Calculated properties

We ran r2SCAN on a neutral native In interstitial (In_{i}) in ordered InP0.75As0.25 [#156] (32-atom simulation cell) (remark: doubtful: the cell, or its vacuum, may be too small for this result) and found that its maximum host-atom displacement Δr_max is 0.303 Å. When Nb2MoNi [#123] is calculated with r²SCAN+rVV10, the density of states within about 0.2 eV of the Fermi energy is 0.913 states/eV per atom and the ⟨v_F⟩ is 3.317 10⁵ m/s. We ran r2SCAN on a SrAgCu(11-20) slab [#187] (8.9-Å-thick slab) and found that its average distance from each atom to its closest neighbor is 2.795 Å, its slab thickness between the outermost nuclei is 6.809 Å and its minimum atomic pair distance r_min is 2.575 Å. When the (010) surface of Mn3Ru2CoAs3 [Amm2] (22.0 Å film) is calculated with r²SCAN+rVV10, the E_vac − E_F is 4.29 eV. We ran r2SCAN on Sc substituting for Li in Li2O [Fm-3m] (1 in 32) and found that its lattice parameter a is 4.644 Å, its mean dopant-site bond length (CN = 4) is 2.120 Å and its volumetric strain based on volume per atom is 4.728 %. We ran AM05 on Zr6SnBi2 [#189] (remark: doubtful: it includes the strain energy of another functional's geometry) and found that its formation energy per atom is -0.41 eV atom⁻¹. We ran PBEsol on the (110) surface of Sm2Mo2C3 [C2/m] (9.8 Å film) and found that its net magnetic moment μ is 1.66 μ_B/atom. When Sb4S3Te3 [Cm] is calculated with HSE06+D3(BJ), the theoretical band-gap energy is 0.53 eV. We ran r²SCAN+D3(BJ) on an Au-on-Zn substitution (Au_{Zn}) (site 1 of 4) in Cd2Zn4S3Se3 [#6] (1 of 8 replaced) and found that its theoretical width of the largest electronic gap close to E_F is 1.174 eV and its theoretical ε(lowest unoccupied) − ε(highest occupied) is 0.000 eV. We ran HSE03 on Ga substituting for Al in Pt3Al [I4/mcm] (1 in 8) and found that its density of states within about 0.4 eV of the Fermi energy is 0.423 states/eV per atom. When a S-on-Ru substitution (S_{Ru}) in FeSi-type RuSi (1 of 16 replaced) is calculated with HSE06 (remark: doubtful: it includes the strain energy of another functional's geometry), the substitution energy is 4.59 eV. We ran HSE06 on a Fe-on-In substitution (Fe_{In}) in L12 Pt3In (1 of 8 replaced) (remark: doubtful) and found that its M_tot per cell is 10.05 μ_B. We ran r²SCAN+D3(BJ)+SOC on a Zn-on-Ag substitution (Zn_{Ag}) in Ag2SeO4 [#70] (1 of 8 replaced) and found that its substitution energy is -0.99 eV. We ran MACE-MPA-0 (machine-learned potential) on a Cd-on-Ni substitution (Cd_{Ni}) in Cu2NiAsS4 [#121] (1 of 4 replaced) and found that its substitution energy is -0.32 eV. We ran HSE06 on a Se-on-As substitution (Se_{As}) in ordered AlP0.5As0.25Sb0.25 [#38] (1 of 6 replaced) (remark: doubtful) and found that its substitution energy is 0.49 eV. When a Nb2CN(110) slab [#36] (4.1-Å-thick slab) is calculated with PBEsol, the theoretical band-gap energy is 0.00 eV.